Calculations on Mg14NiCu in Amm2 with r2SCAN meta-GGA yield an orbital-resolved DOS at EF for Ni 3d (eV⁻¹ per Ni atom) of 0.46 and an orbital-resolved DOS at EF for Cu 3d (eV⁻¹ per Cu atom) of 0.048.
Calculations on Zr3NiRhCuAl3 in P-6 with r2SCAN meta-GGA yield an orbital-resolved DOS at EF for Zr 4d (eV⁻¹ per Zr atom) of 0.49, an orbital-resolved DOS at EF for Ni 3d (eV⁻¹ per Ni atom) of 0.20, an orbital-resolved DOS at EF for Rh 4d (eV⁻¹ per Rh atom) of 0.22, an orbital-resolved DOS at EF for Cu 3d (eV⁻¹ per Cu atom) of 0.096 and an orbital-resolved DOS at EF for Al 3p (eV⁻¹ per Al atom) of 0.17.
With r2SCAN meta-GGA, we obtain for Ba2Zn7In in P-4m2 an orbital-resolved DOS at EF for Ba 5d (eV⁻¹ per Ba atom) of 1.33, an orbital-resolved DOS at EF for Zn 3d (eV⁻¹ per Zn atom) of 0.008, an orbital-resolved DOS at EF for In 5s (eV⁻¹ per In atom) of 0.056 and an orbital-resolved DOS at EF for In 5p (eV⁻¹ per In atom) of 0.79.
With r2SCAN meta-GGA, we obtain for U2Co2In in P4/mbm an orbital-resolved DOS at EF for U 6d (eV⁻¹ per U atom) of 0.43, an orbital-resolved DOS at EF for U 5f (eV⁻¹ per U atom) of 1.75, an orbital-resolved DOS at EF for Co 3d (eV⁻¹ per Co atom) of 0.51, an orbital-resolved DOS at EF for In 5s (eV⁻¹ per In atom) of 0.031 and an orbital-resolved DOS at EF for In 5p (eV⁻¹ per In atom) of 0.29.
With r2SCAN meta-GGA, we obtain for SrMgGa in P4/nmm an orbital-resolved DOS at EF for Sr 4d (eV⁻¹ per Sr atom) of 0.48, an orbital-resolved DOS at EF for Ga 4s (eV⁻¹ per Ga atom) of 0.023 and an orbital-resolved DOS at EF for Ga 4p (eV⁻¹ per Ga atom) of 1.01.
Calculations on Bi2MnRuO8 in Cmmm with r2SCAN+U yield an orbital-resolved DOS at EF for Bi 6s (eV⁻¹ per Bi atom) of 0.15, an orbital-resolved DOS at EF for Bi 6p (eV⁻¹ per Bi atom) of 0.013, an orbital-resolved DOS at EF for Mn 3d (eV⁻¹ per Mn atom) of 0.12, an orbital-resolved DOS at EF for Ru 4d (eV⁻¹ per Ru atom) of 0.42 and an orbital-resolved DOS at EF for O 2p (eV⁻¹ per O atom) of 0.11.
With r2SCAN meta-GGA, we obtain for LaMg3Zn2 in C2/m an orbital-resolved DOS at EF for La 5d (eV⁻¹ per La atom) of 1.77, an orbital-resolved DOS at EF for La 4f (eV⁻¹ per La atom) of 0.10 and an orbital-resolved DOS at EF for Zn 3d (eV⁻¹ per Zn atom) of 0.009.
Calculations on SrZrSb2 in R3m with r2SCAN+rVV10 yield an orbital-resolved DOS at EF for Sr 4d (eV⁻¹ per Sr atom) of 0.16, an orbital-resolved DOS at EF for Zr 4d (eV⁻¹ per Zr atom) of 0.45, an orbital-resolved DOS at EF for Sb 5s (eV⁻¹ per Sb atom) of 0.002 and an orbital-resolved DOS at EF for Sb 5p (eV⁻¹ per Sb atom) of 0.15.